DFT results

[r²SCAN] tetragonal In8Cu4La (I4/mmm, no. 139): 450 nm reflectance = 71 %, 550 nm reflectance = 71 %, 633 nm reflectance = 74 %, 650 nm reflectance = 74 %